DFT results

According to r2SCAN, quaternary Heusler VFeCoSi has a hydrostatic bulk modulus of 242 GPa. According to r²SCAN+rVV10, PbHoInBr6 (P-31c) has a mean Bader basin volume (Pb) of 25.4 Å³, a mean Bader basin volume (Ho) of 15.6 Å³, a mean Bader basin volume (In) of 31.7 Å³ and a mean Bader basin volume (Br) of 41.2 Å³. According to r2SCAN, VPd9Au2 (P4/mmm) has a states at Fermi level with spin-orbit coupling of 1.03 per eV per atom. According to HSE06, Mn15O28 (P-1) has a theoretical band gap of 2.0 eV. According to r2SCAN, Y6IrGe2 (P-62m) has a volume of 25 Å³ per atom. According to r2SCAN, Ti2MoIr (Fm-3m) has a shear modulus of 91.6 GPa, a Young's modulus of 242 GPa, a Poisson ratio of 0.32, a density of 10.6 g/cm³, a hydrostatic bulk modulus of 221 GPa and a universal anisotropy index of 0.17. At the r²SCAN+rVV10 shifted to the HSE06 gap level, SrLaCuSe3 (Pnma) shows a theoretical onset above band gap of 0.56 eV, an onset of direct absorption at 10 per μm of 2.99 eV, a direct absorption at 589 nm of 1.7 per μm and an efficiency of an ideal solar cell 0.5 μm thick by direct absorption of 18.7 %. At the r²SCAN+rVV10 level, C22H22O4 (P-1) shows a mean Bader charge (C) of 0.16 e, a mean Bader charge (H) of 0.06 e and a mean Bader charge (O) of -1.19 e. According to r²SCAN+rVV10 shifted to the HSE06 gap, K2ZnSn2Se6 (P4/ncc) has a refractive index at 589 nm (across c) of 2.45 and a refractive index at 589 nm (along c) of 2.78. At the r²SCAN+rVV10 level, Rb2Cu2AuBr6 (C2/m) shows a colour CIELAB (L*) of 42, a colour CIELAB (a*) of 2, a colour CIELAB (b*) of -2 and a colour CIELAB (C*) of 3. According to r2SCAN, Cu5As (P-62m) has a permittivity at 633 nm (ε1) of -9.8 and a permittivity at 633 nm (ε2) of 25. According to r²SCAN+rVV10 shifted to the HSE06 gap, Rb6SbO5Cl (F-43m) has a refractive index at long wavelengths of 1.62, an electronic permittivity of 2.61, a refractive index at 589 nm of 1.67, an onset of direct absorption at 1 per μm of 2.52 eV, a theoretical onset above band gap of 0.08 eV and an onset of direct absorption at 10 per μm of 4.28 eV. According to r2SCAN, Ca2Ga3 (Fdd2) has a colour CIELAB (L*) of 84, a colour CIELAB (a*) of -4, a colour CIELAB (b*) of 6 and a colour CIELAB (C*) of 7. According to HSE06+SOC, Cu9SbAs2S12 (I-42m) has an electron mass in the lightest direction of 0.41 m_e, an electron mass in the heaviest direction of 1.1 m_e, an electron density of states mass of 0.74 m_e, an effective density of conduction states at 300 K of 1.6e+19 per cm³, a hole mass of 0.69 m_e and a hole mass in the lightest direction of 0.66 m_e. According to r2SCAN, Zr2FeZn (P4/mmm) has an energy of formation of -0.2 eV per atom. At the r²SCAN+rVV10 shifted to the HSE06 gap level, Li2InAlTe4 (I-4) shows a theoretical onset above band gap of 0.24 eV, an onset of direct absorption at 10 per μm of 3.04 eV, a direct absorption at 589 nm of 0.00 per μm and an efficiency of an ideal solar cell 0.5 μm thick by direct absorption of 6.6 %.